r²SCAN run on kyanite (Al2SiO5), at 3 GPa finished: largest Si–ligand distance in the first coordination shell = 1.644 Å, volumetric strain = -1.498 %
LDA run on TiMoS3Se (P3m1) finished: DOS near EF (about ±0.4 eV) = 0.302 states/eV per atom
MACE-MPA-0 (machine-learned potential) run on CdZnHf4O10 (Amm2) finished: volume = 14.3 Å³ per atom
PBE+D3(BJ) run on Mo3ReS5Se3 (P3m1), -1.6% biaxial strain in the (0001) plane finished: lattice strain Δd/d0 of the (0001) planes = 0.669 %
GW (G0W0 from PBE) run on 2H-SiC (P63mc), +0.75% biaxial strain in the (0001) plane finished: calculated band gap = 3.24 eV [measured: unstrained SiC (2H, P63mc): band gap 3.2 eV]
LDA run on MgCd3S2Se2 (Amm2) finished: calculated min. direct gap = 1.188 eV
PET-OMAD-S (machine-learned potential) run on TiTa2NbRu4 (Cmmm) (remark: without LO-TO splitting) finished: highest optical phonon frequency at Γ = 253 1/cm
EDIP (force field) run on hexagonal diamond Si (P63/mmc), +1.5% biaxial strain in the (0001) plane finished: E(ε) − E(0) = 6.142 meV atom⁻¹, average in-plane stress (σxx + σyy)/2 (tensile > 0) = 3.229 GPa